{"formula": "CdSn3O4", "case": "Al substituting for Sn (site 1 of 2) in a sheet, 8.33% Al", "xc": "PBE+D3(BJ)", "remark": "doubtful: the average over energy may be far from the value at the Fermi level itself, and can even change the other way", "density of states within about 0.4 eV of the Fermi level [states/eV per atom]": 0.128}